Calculated properties

| compound | system | functional | remark | result |
|---|---|---|---|---|
| scission of the Si-N bond of Si(NH2)F2-NHSiH3 (a Si3N4 model cluster) by OH⁻ in aqueous solution | microsolvated by 3 extra waters, 1 mol/L etchant, associative route | LC-ωPBE-D3(BJ)/SMD//B3LYP-D4 | this method missed its lab check | Gibbs free energy of the product complex relative to the separated reactants at 25 °C -58.6 kJ mol⁻¹ |
| the gas-phase ion-pair formation e⁻ + ZnCl2(NCMe) → ZnCl2⁻ + MeCN⁺ + e⁻ | NCMe: acetonitrile | B2GP-PLYP-D3(BJ)//ωB97X-D3(BJ) | not checked against measurements | thermochemical threshold at 0 K 11.63 eV |